Calculated properties

AgReBr6 [R-3] was studied in r²SCAN+rVV10, where its magnetisation equals 0.11 T and its spin polarisation at Fermi level equals 100 %.

Within DFT (r2SCAN), triclinic GaIr₂Ni₆ [P-1] is found to have a magnetisation of 0.45 T and a spin polarisation at Fermi level of -36 %.

orthorhombic CsF₆MgZn [Imma] was studied in DFT (r2SCAN), where its magnetisation equals 0.086 T and its spin polarisation at Fermi level equals -100 %.

Within r²SCAN+U, tetragonal Cr₂Eu₂F₁₁Fr [I4/mmm] is found to have a magnetisation of 0.35 T and a spin polarisation at Fermi level of 32 %.

Within r²SCAN+rVV10, EuAl2Se4 [Cccm] is found to have a magnetisation of 0.45 T.

Within DFT (r2SCAN), monoclinic CrGaPt [Cm] is found to have a magnetisation of 0.046 T and a spin polarisation at Fermi level of 19 %.

Within DFT (r2SCAN), tetragonal Ba₂MgRh₄Sb₃ [P-4m2] is found to have a magnetisation of 0.040 T and a spin polarisation at Fermi level of -3 %.

triclinic CuN₂O₆ [P-1] was studied in r²SCAN+rVV10, where its magnetisation equals 0.12 T.

Within r²SCAN+U, triclinic CoO₈RbSe₂ [P-1] is found to have a magnetisation of 0.25 T.

CePtGe [Pmmn] was studied in DFT (r2SCAN), where its magnetisation equals 0.085 T and its spin polarisation at Fermi level equals 43 %.

monoclinic FeNiPt [Cm] was studied in DFT (r2SCAN), where its magnetisation equals 1.30 T and its spin polarisation at Fermi level equals -59 %.

hexagonal Al₃TiZr₂ [P6₃/mmc] was studied in DFT (r2SCAN), where its magnetisation equals 0.088 T and its spin polarisation at Fermi level equals 31 %.

Within DFT (r2SCAN), monoclinic F₇HgK₃ [Cm] is found to have a magnetisation of 0.12 T.

Li6CrI8 [I4/mmm] was studied in r²SCAN+U+rVV10, where its magnetisation equals 0.11 T.

MgNiBr4 [R-3m] was studied in r²SCAN+U+rVV10, where its magnetisation equals 0.16 T.

BaCe2CuS5 [I4/mcm] was studied in DFT (r2SCAN), where its magnetisation equals 0.057 T.

monoclinic BaNpO₂(PO₄)·H₂O [P2₁/c] was studied in r²SCAN+U, where its magnetisation equals 0.074 T.

Ti5WSn2 [I4/mmm] was studied in DFT (r2SCAN), where its magnetisation equals 0.021 T and its spin polarisation at Fermi level equals -9 %.

Within DFT (r2SCAN), EuCuOSe [P4/nmm] is found to have a magnetisation of 1.02 T and a spin polarisation at Fermi level of 70 %.

monoclinic CaCo₂Mn₄O₁₂ [C2] was studied in r²SCAN+U+rVV10, where its magnetisation equals 0.68 T.

MoC3OS2Cl7 [Pc] was studied in r²SCAN+U+rVV10, where its magnetisation equals 0.038 T.

Within DFT (r2SCAN), orthorhombic CuFe₂La₆ [Immm] is found to have a magnetisation of 0.012 T and a spin polarisation at Fermi level of 6 %.

Within r²SCAN+U, BaYPuO6 [P-31c] is found to have a magnetisation of 0.074 T.

Within DFT (r2SCAN), Sc4Co3Sb4 [Pm] is found to have a magnetisation of 0.15 T and a spin polarisation at Fermi level of -57 %.